Formula  Space group  Case  Method  Mean outward shift of the defect site's first shell of neighbours [Å]  Largest shift of a host atom [Å]
Cd6HgTe7  R3m  neutral Te vacancy (site 3 of 7), 42-atom cell  hybrid DFT (HSE06)  -0.374  0.799